Within G0W0@ωB97X-D3(BJ)//ωB97X-D3(BJ), gaseous Ru(NH2)2 (name: diamidoruthenium) (remark: not checked against measurements; a ground state's spin is unsure) is found to have an EB of occupied level 13 (numbered from the HOMO, degenerate levels grouped) of 16.0 eV and an EB of occupied level 14 (numbered from the HOMO, degenerate levels grouped) of 25.6 eV.
Within PBEsol ΔSCF on r2SCAN+rVV10 geometries, a surface Zn atom (bonded to 3 S, and to O of the adsorbate; 2.2 Å below the adsorbate-free surface's top heavy atom) beside reacted O3 (split into HO2 (with H from the slab, on S) and HOS (with SH from the slab, on Zn)) on zinc-blende ZnS(110) at 1 ML H2S (one per top Zn), a third of it split into SH and H (adsorption density 0.82 nm⁻²) (remark: its lab check passed, but had no case like this; the surface is metastable, as it has a lower form; other products may be lower) is found to have a Zn 2p3/2 binding energy shift relative to the substrate peak of 0.36 eV.
SiH4(a) → SiH3(a) + H(a) on Si-terminated t-MoSi2(112) predosed to a coverage of 16.9 F atoms/nm² (supercell area of 1.24 nm²) was studied in RPBE//rev-vdW-DF2 (remark: not checked against measurements; the surface itself rearranges; the layer rearranges into a higher form than its reference, and a lower one may exist; the layer has a lower arrangement that the search missed; may include a further rebuilding of the surface), where its reaction energy E_rxn, non-interacting separate adsorbates equals 1.04 eV.
an added carbon atom in amorphous Ti35Al15N50 (mean across supercells, quantum tunneling not included) was studied in RPBE + harmonic transition-state theory on rescaled r2SCAN geometries and vibrations (remark: not checked against measurements; the glass itself settled at a saddle, which makes this unsure; a most stable site has a host atom moved to another place, and a lower one may have been missed; mostly host atoms move at a saddle, so the prefactor is poor; a site's energy may be too low, if the glass itself settled; an unconverged hop may be higher; the glass itself settled at a site, which makes this unsure; for H in metallic glasses such barriers are mostly above the measured ones; a learned potential made the glass; may be off by several orders of magnitude), where its common logarithm of the diffusion coefficient D (m² s⁻¹) at 25 °C equals -59.1, its common logarithm of the diffusion coefficient D (m² s⁻¹) at 100 °C equals -48.5 and its common logarithm of the diffusion coefficient D (m² s⁻¹) at 400 °C equals -29.9.
Within HSE06 on r2SCAN geometries, an O atom (bonded to 3 Ga and 1 Zn; 2.72 Å from the defect) at interstitial H (charge -1; as a hydroxyl; nearest metals Ga at 2.4 Å, Ga at 2.5 Å, In at 2.5 Å, Ga at 3.3 Å and Ga at 3.5 Å) in a-In–Ga–Zn–O with cation ratio In:Ga:Zn = 1:4:1 (remark: such values missed their lab check; a learned potential made the glass; the structure isn't a minimum in HSE06; metals trap two of the electrons, and in HSE06 such forms are almost never as stable as charge +1; includes a lasting rearrangement of the glass) is found to have a ¹⁷O NMR quadrupolar coupling parameter C_Q of -1.79 MHz.
Within ωB97M-V//r2SCAN+rVV10 with a CCSD(T) cluster correction, the ligand transfer F* + SiHCl(CH3)2 → H* + SiFCl(CH3)2, which hands H to a top Si atom (originally bonded to 3 O and 1 F) on amorphous SiO2 with 4.1×10¹⁴ F atoms/cm² (1.45 nm² supercell) (remark: r2SCAN+rVV10 missed its lab check on barriers; one patch of a glass that a learned potential made; the surface is metastable, as it has a lower form) is found to have an energy barrier from the adsorbed state of 2.06 eV, an energy of the TS referenced to the separated reactants of 1.57 eV, an ETS − E_products(ads) of 1.99 eV and a max_(i<j) (Ej − Ei) along the reaction path, including desorption of 2.06 eV.
SiHOC(CH3)(CHC(CH3)(O))* → acac* + SiH* over ScSi(010), Sc/Si termination, axes c < a < b (acac: acetylacetonate) was studied in rev-vdW-DF2, where its transition-state O–Si bond length for the bond being broken equals 2.35 Å, its imaginary frequency of the transition state (magnitude, rigid slab) equals 187 cm^-1, its Bader charge on the adsorbate in the transition state (net) equals -1.84 e and its ZPE correction to the forward barrier equals -0.04 eV.
Within LAK on r2SCAN geometries, a Zn atom (neighbours O at 1.87, 1.99, 2.02 and 2.03 Å; nearest metal Zn at 2.95 Å; 4.84 Å from the defect) at an O vacancy with one H 3.1 Å away (charge 0; as H on metal; the missing O was bonded to 2 Ga and 1 Zn; the metals nearest to the vacant site are In at 1.9 Å, Zn at 2.2 Å, Ga at 2.7 Å, In at 3.0 Å and Ga at 3.1 Å) in amorphous In-Ga-Zn oxide (In:Ga:Zn = 1:1:2) (remark: a learned potential made the glass; it may ionize in a larger cell; this form is never the stable one in HSE06) is found to have an atomic s spin population ρs in the PAW sphere of 0.004 electrons, a p contribution to the atom's net spin in its projector augmented-wave (PAW) sphere of 0.003 electrons and a d-orbital spin population in the atom's PAW sphere of 0.003 electrons.
S on O's site next to Sr on Hf's site in monoclinic HfO2 [P21/c] (in its lowest form at each charge) was studied in DD-r2SCAN (remark: its two charges lie on unlike sites or axes; not checked against measurements), where its (2+/0) charge transition level above the VBM equals 2.44 eV, its pressure dependence of the (+2/0) level above EV, d(ET − EV)/dP equals -9 meV/GPa and its d(EC − ET)/dp, +2/0 level equals 17 meV/GPa.
Co(CH2CHCH2)(CO)3(ad) → Co(CH2CHCH)(CO)3(ad) + H(ad) on Co/Si-terminated CoSi(100) precovered with 5.1 × 10¹⁴ I atoms/cm² (supercell area of 1.56 nm²) was studied in RPBE//rev-vdW-DF2 (remark: the reactant is unbound in this method, so this means little), where its forward activation barrier from the adsorbed reactant equals 3.90 eV.
Pt substituting for Ti (Pt_{Ti}) in antiferrodistortive SrTiO3 (charge +1, spin 1/2, about C1 symmetry, nucleus: Ti with 6 O at 1.84 to 2.07 Å, 3.98 Å from the atom with the most spin) was studied in PBEsol on HSE06 geometries (remark: hardly checked against measurements for such a metal; some of the distortion may be the host's own), where its A_iso(⁴⁷Ti) equals 0.56 MHz and its ⁴⁷Ti anisotropic hyperfine coupling b (A∥ = a + 2b) equals 0.02 MHz.
GeH3-H Ge-H oxidation by H2O2 with HF, aqueous (3 extra explicit H2O, preassociated etchant at 1 mol/L, concerted oxidation) was studied in r2SCAN-D4/SMD//B3LYP-D4 (remark: this method missed its lab check; the change with temperature is unreliable; B3LYP-D4 and ωB97M-V disagree, so the saddle may be misplaced; ωB97M-V's barriers for Ge and SiGe are far above those from measured etch rates), where its base-10 logarithm of the per-bond Eyring rate in s⁻¹ at 80 °C and a pre-associated etchant concentration of 1 mol L⁻¹ equals -0.9.
Within r²SCAN, Mg on Si's site next to a vacancy of Si in 4H-SiC [P63mc] (on the quasi-cubic site of Si and the quasi-cubic site of Si, net spin 0 μB at charge 0 and 1 μB at charge -1, in a metastable form at charge 0) (remark: the same atoms are lower as another defect; may be a broken-symmetry spin state; such energies were too low in their lab check) is found to have an Eem for electron capture at q = 0 (vertical, if radiative) of 1.91 eV, a vertical optical transition energy for electron ionization at q = -1 of 2.37 eV, an Eem for hole capture at q = -1 (vertical, if radiative) of 0.23 eV and a vertical photoionisation energy for hole release from charge state 0 of 0.69 eV.
An In atom (bonded to 5 O; 3.57 Å from the defect) at an O vacancy holding two H (charge 0; as two H on metals; the missing O was bonded to 1 In and 2 Ga; nearest metals Ga at 2.0 Å, Ga at 2.2 Å, In at 2.7 Å, In at 3.4 Å and In at 3.6 Å) in a-In–Ga–Zn–O with cation ratio In:Ga:Zn = 3:1:1 was studied in r²SCAN (remark: such values missed their lab check, which had only other elements; a learned potential made the glass), where its ¹¹⁵In quadrupolar coupling constant C_Q equals 87 MHz and its asymmetry parameter η of the electric field gradient tensor equals 0.82.
the aqueous cleavage of the Si-O bond of Si(OH)2F-OSi(OH)3 (a cluster model of SiO2) by F⁻ (4 further explicit waters, etchant at 1 mol/L, associative path) was studied in ωB97M-V/SMD//B3LYP-D4 (remark: this method missed its lab check), where its electronic energy of the entrance-channel complex relative to the separated-reactant asymptote equals -94.2 kJ mol⁻¹, its ΔE_elec of TS1 (Si-F formation) vs. separated reactants equals -75.3 kJ mol⁻¹, its electronic energy ΔE of the addition intermediate referenced to the free reactants equals -101.4 kJ mol⁻¹, its Eel(TS2, Si–O cleavage) − Eel(separated reactants) equals -34.5 kJ mol⁻¹ and its ΔE_elec of the product complex vs. separated reactants equals -92.4 kJ mol⁻¹.
Within r2SCAN on PBEsol geometries, Br randomly substituted for Al in Al [No. 225] (5.8 defects per 100 lattice sites) (remark: the lattice partly rebuilt itself on relaxing; a cell changed shape, which a film might not allow) is found to have a density of states at the Fermi level of 0.39 states/(eV atom).